First-principles data

Within WC, a film, in (110) orientation, of CrMnAl₂ (~10 Å thick, outermost Al replaced by Ga) (remark: doubtful) is found to have a DOS within ~0.2 eV of E_F of 0.525 states/eV per atom and a largest atomic spin magnetic moment of 1.614 μ_B. Within TM, the point defect Se_{Sn} in inverse perovskite Sr₃SnO (sublattice concentration 1/8) (remark: doubtful: it includes the strain energy of another functional's geometry) is found to have a substitutional energy of -0.27 eV. Within r2SCAN+rVV10, the point defect Si_{In} (next to 1 As and 3 Sb) in In₃Ga₂AsSb₄ [No. 1] (sublattice concentration 1/9) (remark: doubtful) is found to have a substitutional energy of 1.39 eV. Ti₂GeSi₃(110) surface [No. 25] (d_slab = 6.7 Å) was studied in HSE06, where its work function φ equals 3.90 eV. Within r2SCAN+D3(BJ)-ATM, the point defect La_{Ba} in BaSr [No. 194] (sublattice concentration 1/18) is found to have a DOS within ~0.4 eV of E_F of 1.494 states/eV per atom. Within optB88-vdW, La₉Ga₄(110) surface [No. 87] (d_slab = 8.6 Å) is found to have a work function φ of 3.20 eV. The (11-20) surface of YAgAl [P-6m2] (4.6 Å film) was studied in r²SCAN (remark: doubtful: the cells may differ in a second way, such as a distortion that only some of them made, so their differences needn't come from the stated change), where its geometric slab thickness excluding atomic radii equals 2.369 angstrom. Within PBEsol, the (101) surface of Ca3W2N6 [I4/mmm] (3.8 Å film) is found to have a specific surface energy of 0.99 J m⁻². CsK₂OCl [No. 127] was studied in HSE06, where its c44 equals 8.65 GPa, its Hill-averaged Poisson ratio equals 0.262, its v_L (polycrystal) equals 3.463 km/s, its isotropic aggregate V_S equals 1.967 km/s and its elastic Debye temperature θ_D equals 208.5 K. Within r2SCAN+D3(BJ)-ATM, a vanadium atom occupying a Ta lattice site (13-fold site) in a sheet of Ta₂S (6.25% V substitution) (remark: doubtful) is found to have a work function φ of 3.98 eV. Ti₂PtAl₃ [No. 194] was studied in PBEsol, where its unit cell dimension a equals 5.142 angstrom, its c-axis lattice parameter equals 8.064 angstrom, its ρ equals 6.687 g/cm^3, its average nearest-neighbor distance equals 2.636 angstrom and its shortest interatomic distance equals 2.509 angstrom. RuIr₄(100) surface [No. 87] (d_slab = 12.1 Å) was studied in PET-OMAD-S (machine-learned potential), where its specific surface energy equals 3.47 J m⁻². Hf₄C₂SbAs [No. 187] was studied in r²SCAN, where its cell volume per atom equals 16.6 A^3/atom. Within PBEsol, Pu₄BiSb₃ [No. 221] is found to have a ρ of 10.84 g/cm^3, an average nearest-neighbor distance of 3.097 angstrom, a unit cell dimension a of 6.194 angstrom, a mean nearest-neighbour (NN) distance of bismuth for a coordination number of 6 of 3.097 angstrom and a mean nearest-neighbour (NN) distance of antimony for a coordination number of 6 of 3.097 angstrom. Within BEEF-vdW, Ge substituting for Si (6-fold site) in TiTaSi [P31m] (1 in 9) (remark: doubtful: the average over energy may be far from the value at the Fermi level itself, and can even change the other way) is found to have a DOS within ~0.4 eV of E_F of 0.797 states/eV per atom. Within SevenNet-0+D3(BJ) (machine-learned potential), Sn₂PtS₆ [No. 12] (remark: without LO-TO splitting) is found to have a top zone-centre optical mode of 327 1/cm.